Task: estimate the r2SCAN result for orthorhombic InNdNi2 (No. 51).
Answer: plasma energy 3.69 eV, root-mean-square Fermi velocity 4.30 ×10⁵ m/s, resistivity–mean free path product (ρλ) 16.6 ×10⁻¹⁶ Ω m², minimum unscreened plasma frequency 3.22 eV, largest intraband plasma frequency 3.99 eV and ρλ product along the best axis 14.3 ×10⁻¹⁶ Ω m²

Q: What does r2SCAN give for tetragonal MoPdPtRh (No. 99)?
A: The plasma energy is 6.95 eV, the root-mean-square Fermi velocity is 5.97 ×10⁵ m/s, the resistivity–mean free path product (ρλ) is 6.38 ×10⁻¹⁶ Ω m², the minimum unscreened plasma frequency is 4.67 eV, the largest intraband plasma frequency is 7.85 eV and the ρλ product along the best axis is 5.07 ×10⁻¹⁶ Ω m².

Task: estimate the r2SCAN result for rhombohedral CP3S4Y8 (No. 166).
Answer: plasma energy 4.27 eV, root-mean-square Fermi velocity 7.18 ×10⁵ m/s, resistivity–mean free path product (ρλ) 20.2 ×10⁻¹⁶ Ω m², minimum unscreened plasma frequency 4.01 eV, largest intraband plasma frequency 4.40 eV and ρλ product along the best axis 19.5 ×10⁻¹⁶ Ω m²

Q: What does r2SCAN give for CsCl-type IrLu?
A: The plasma energy is 3.91 eV, the root-mean-square Fermi velocity is 5.59 ×10⁵ m/s and the resistivity–mean free path product (ρλ) is 20.0 ×10⁻¹⁶ Ω m².

Q: What does r2SCAN give for tetragonal MnPt6Y (No. 123)?
A: The plasma energy is 4.80 eV, the root-mean-square Fermi velocity is 4.15 ×10⁵ m/s, the resistivity–mean free path product (ρλ) is 10.1 ×10⁻¹⁶ Ω m², the minimum unscreened plasma frequency is 4.26 eV, the largest intraband plasma frequency is 5.05 eV and the ρλ product along the best axis is 9.43 ×10⁻¹⁶ Ω m².

Task: estimate the r2SCAN result for tetragonal AlPd4Si3Y2 (No. 115).
Answer: plasma energy 4.83 eV, root-mean-square Fermi velocity 5.67 ×10⁵ m/s, resistivity–mean free path product (ρλ) 12.7 ×10⁻¹⁶ Ω m², minimum unscreened plasma frequency 3.75 eV, largest intraband plasma frequency 5.29 eV and ρλ product along the best axis 10.6 ×10⁻¹⁶ Ω m²

Q: What does r2SCAN give for Ba8Ag3Au2 (Cmmm)?
A: The plasma energy is 2.27 eV, the root-mean-square Fermi velocity is 2.90 ×10⁵ m/s, the resistivity–mean free path product (ρλ) is 30.1 ×10⁻¹⁶ Ω m², the minimum unscreened plasma frequency is 2.21 eV, the largest intraband plasma frequency is 2.36 eV and the ρλ product along the best axis is 28.4 ×10⁻¹⁶ Ω m².

Task: estimate the r2SCAN result for orthorhombic Au5InPd6 (No. 71).
Answer: plasma energy 5.75 eV, root-mean-square Fermi velocity 8.65 ×10⁵ m/s, resistivity–mean free path product (ρλ) 13.4 ×10⁻¹⁶ Ω m², minimum unscreened plasma frequency 5.40 eV, largest intraband plasma frequency 6.03 eV and ρλ product along the best axis 12.4 ×10⁻¹⁶ Ω m²

Q: What does r2SCAN give for rhombohedral Al8Hf3Ta (No. 160)?
A: The plasma energy is 3.53 eV, the root-mean-square Fermi velocity is 4.20 ×10⁵ m/s, the resistivity–mean free path product (ρλ) is 18.5 ×10⁻¹⁶ Ω m², the minimum unscreened plasma frequency is 3.46 eV, the largest intraband plasma frequency is 3.66 eV and the ρλ product along the best axis is 17.6 ×10⁻¹⁶ Ω m².

Q: What does r2SCAN give for orthorhombic CaIn4Ir (No. 51)?
A: The plasma energy is 3.54 eV, the root-mean-square Fermi velocity is 7.36 ×10⁵ m/s, the resistivity–mean free path product (ρλ) is 30.3 ×10⁻¹⁶ Ω m², the minimum unscreened plasma frequency is 2.97 eV, the largest intraband plasma frequency is 4.30 eV and the ρλ product along the best axis is 20.8 ×10⁻¹⁶ Ω m².

Q: What does r2SCAN give for orthorhombic Al3Ir2Mg (No. 65)?
A: The plasma energy is 6.27 eV, the root-mean-square Fermi velocity is 10.6 ×10⁵ m/s, the resistivity–mean free path product (ρλ) is 13.7 ×10⁻¹⁶ Ω m², the minimum unscreened plasma frequency is 5.63 eV, the largest intraband plasma frequency is 6.93 eV and the ρλ product along the best axis is 12.8 ×10⁻¹⁶ Ω m².

Task: estimate the r2SCAN result for tetragonal Pt2SrTiZn (No. 119).
Answer: plasma energy 2.92 eV, root-mean-square Fermi velocity 2.66 ×10⁵ m/s, resistivity–mean free path product (ρλ) 17.0 ×10⁻¹⁶ Ω m², minimum unscreened plasma frequency 2.38 eV, largest intraband plasma frequency 3.16 eV and ρλ product along the best axis 14.6 ×10⁻¹⁶ Ω m²

Task: estimate the r2SCAN result for hexagonal Hf3MnSb2Sc3 (No. 189).
Answer: plasma energy 1.99 eV, root-mean-square Fermi velocity 1.92 ×10⁵ m/s, resistivity–mean free path product (ρλ) 27.2 ×10⁻¹⁶ Ω m², minimum unscreened plasma frequency 1.55 eV, largest intraband plasma frequency 2.67 eV and ρλ product along the best axis 16.1 ×10⁻¹⁶ Ω m²

Task: estimate the r2SCAN+U+rVV10 result for tetragonal CrO10V3 (No. 115).
Answer: plasma energy 1.72 eV, root-mean-square Fermi velocity 2.53 ×10⁵ m/s, resistivity–mean free path product (ρλ) 43.2 ×10⁻¹⁶ Ω m², minimum unscreened plasma frequency 0.60 eV, largest intraband plasma frequency 2.07 eV and ρλ product along the best axis 30.4 ×10⁻¹⁶ Ω m²

Q: What does r2SCAN give for hexagonal ErTlZn (No. 194)?
A: The plasma energy is 3.83 eV, the root-mean-square Fermi velocity is 5.03 ×10⁵ m/s, the resistivity–mean free path product (ρλ) is 19.9 ×10⁻¹⁶ Ω m², the minimum unscreened plasma frequency is 2.69 eV, the largest intraband plasma frequency is 4.29 eV and the ρλ product along the best axis is 16.8 ×10⁻¹⁶ Ω m².

Task: estimate the r2SCAN result for rhombohedral Al15Er4Y (No. 166).
Answer: plasma energy 3.94 eV, root-mean-square Fermi velocity 6.48 ×10⁵ m/s, resistivity–mean free path product (ρλ) 22.0 ×10⁻¹⁶ Ω m², minimum unscreened plasma frequency 3.84 eV, largest intraband plasma frequency 4.12 eV and ρλ product along the best axis 20.6 ×10⁻¹⁶ Ω m²

Task: estimate the r2SCAN result for Sc3Ni2Ag (P4/mmm).
Answer: plasma energy 5.29 eV, root-mean-square Fermi velocity 5.18 ×10⁵ m/s, resistivity–mean free path product (ρλ) 9.51 ×10⁻¹⁶ Ω m², minimum unscreened plasma frequency 4.40 eV, largest intraband plasma frequency 5.69 eV and ρλ product along the best axis 8.54 ×10⁻¹⁶ Ω m²

Q: What does r2SCAN give for Ni7GaAs2 (I4/mmm)?
A: The plasma energy is 4.19 eV, the root-mean-square Fermi velocity is 5.05 ×10⁵ m/s, the resistivity–mean free path product (ρλ) is 14.9 ×10⁻¹⁶ Ω m², the minimum unscreened plasma frequency is 4.02 eV, the largest intraband plasma frequency is 4.51 eV and the ρλ product along the best axis is 13.6 ×10⁻¹⁶ Ω m².

Q: What does r2SCAN give for V2WRu (Fm-3m)?
A: The plasma energy is 3.56 eV, the root-mean-square Fermi velocity is 4.54 ×10⁵ m/s and the resistivity–mean free path product (ρλ) is 19.6 ×10⁻¹⁶ Ω m².

Q: What does r2SCAN give for Cr2CoIr9 (P4/mmm)?
A: The plasma energy is 6.31 eV, the root-mean-square Fermi velocity is 4.98 ×10⁵ m/s, the resistivity–mean free path product (ρλ) is 6.80 ×10⁻¹⁶ Ω m², the minimum unscreened plasma frequency is 5.53 eV, the largest intraband plasma frequency is 6.66 eV and the ρλ product along the best axis is 6.07 ×10⁻¹⁶ Ω m².

Q: What does r2SCAN give for tetragonal AuNb2Sn (No. 123)?
A: The plasma energy is 4.49 eV, the root-mean-square Fermi velocity is 5.71 ×10⁵ m/s, the resistivity–mean free path product (ρλ) is 15.9 ×10⁻¹⁶ Ω m², the minimum unscreened plasma frequency is 3.49 eV, the largest intraband plasma frequency is 4.92 eV and the ρλ product along the best axis is 14.2 ×10⁻¹⁶ Ω m².

Task: estimate the r2SCAN result for orthorhombic Ac3LaN4 (No. 65).
Answer: plasma energy 0.33 eV, root-mean-square Fermi velocity 2.04 ×10⁵ m/s, minimum unscreened plasma frequency 0.32 eV, largest intraband plasma frequency 0.34 eV and ρλ product along the best axis 966 ×10⁻¹⁶ Ω m²

Q: What does r2SCAN+rVV10 give for Ba2YAg3Bi4 (P-4m2)?
A: The plasma energy is 3.41 eV, the root-mean-square Fermi velocity is 5.36 ×10⁵ m/s, the resistivity–mean free path product (ρλ) is 31.7 ×10⁻¹⁶ Ω m², the minimum unscreened plasma frequency is 1.14 eV, the largest intraband plasma frequency is 4.09 eV and the ρλ product along the best axis is 23.9 ×10⁻¹⁶ Ω m².

Task: estimate the r2SCAN result for monoclinic B3Pt4Rh (No. 9).
Answer: plasma energy 3.73 eV, root-mean-square Fermi velocity 4.79 ×10⁵ m/s, resistivity–mean free path product (ρλ) 18.3 ×10⁻¹⁶ Ω m², minimum unscreened plasma frequency 3.69 eV, largest intraband plasma frequency 3.77 eV and ρλ product along the best axis 16.4 ×10⁻¹⁶ Ω m²

Task: estimate the r2SCAN result for tetragonal Ge5La8Pd (No. 82).
Answer: plasma energy 0.60 eV, root-mean-square Fermi velocity 1.35 ×10⁵ m/s, resistivity–mean free path product (ρλ) 198 ×10⁻¹⁶ Ω m², minimum unscreened plasma frequency 0.51 eV, largest intraband plasma frequency 0.64 eV and ρλ product along the best axis 170 ×10⁻¹⁶ Ω m²

Task: estimate the r2SCAN result for tetragonal AlCo2Ga (No. 123).
Answer: plasma energy 4.37 eV, root-mean-square Fermi velocity 5.44 ×10⁵ m/s, resistivity–mean free path product (ρλ) 14.7 ×10⁻¹⁶ Ω m², minimum unscreened plasma frequency 3.21 eV, largest intraband plasma frequency 4.85 eV and ρλ product along the best axis 11.7 ×10⁻¹⁶ Ω m²

Q: What does r2SCAN give for orthorhombic Cu3IrY4 (No. 25)?
A: The plasma energy is 3.40 eV, the root-mean-square Fermi velocity is 3.93 ×10⁵ m/s, the resistivity–mean free path product (ρλ) is 17.9 ×10⁻¹⁶ Ω m², the minimum unscreened plasma frequency is 2.09 eV, the largest intraband plasma frequency is 4.07 eV and the ρλ product along the best axis is 13.4 ×10⁻¹⁶ Ω m².

Task: estimate the r2SCAN+rVV10 result for tetragonal AmIO (No. 129).
Answer: plasma energy 0.51 eV, root-mean-square Fermi velocity 0.96 ×10⁵ m/s, resistivity–mean free path product (ρλ) 197 ×10⁻¹⁶ Ω m², minimum unscreened plasma frequency 0.08 eV, largest intraband plasma frequency 0.62 eV and ρλ product along the best axis 132 ×10⁻¹⁶ Ω m²

Q: What does r2SCAN give for ScPd4Zn5 (P4/mmm)?
A: The plasma energy is 4.73 eV, the root-mean-square Fermi velocity is 5.35 ×10⁵ m/s, the resistivity–mean free path product (ρλ) is 13.1 ×10⁻¹⁶ Ω m², the minimum unscreened plasma frequency is 3.37 eV, the largest intraband plasma frequency is 5.28 eV and the ρλ product along the best axis is 10.3 ×10⁻¹⁶ Ω m².

Task: estimate the r2SCAN result for Sr2Ir3AuSn4 (P-4m2).
Answer: plasma energy 3.81 eV, root-mean-square Fermi velocity 4.59 ×10⁵ m/s, resistivity–mean free path product (ρλ) 16.4 ×10⁻¹⁶ Ω m², minimum unscreened plasma frequency 2.23 eV, largest intraband plasma frequency 4.39 eV and ρλ product along the best axis 12.6 ×10⁻¹⁶ Ω m²

Q: What does r2SCAN give for orthorhombic Ba6InMg2 (No. 69)?
A: The plasma energy is 2.29 eV, the root-mean-square Fermi velocity is 3.39 ×10⁵ m/s, the resistivity–mean free path product (ρλ) is 33.6 ×10⁻¹⁶ Ω m², the minimum unscreened plasma frequency is 1.93 eV, the largest intraband plasma frequency is 2.56 eV and the ρλ product along the best axis is 26.7 ×10⁻¹⁶ Ω m².

Task: estimate the r2SCAN+rVV10 result for rhombohedral GeIn4MgSe8 (No. 160).
Answer: plasma energy 0.86 eV, root-mean-square Fermi velocity 2.86 ×10⁵ m/s, resistivity–mean free path product (ρλ) 284 ×10⁻¹⁶ Ω m², minimum unscreened plasma frequency 0.84 eV, largest intraband plasma frequency 0.90 eV and ρλ product along the best axis 282 ×10⁻¹⁶ Ω m²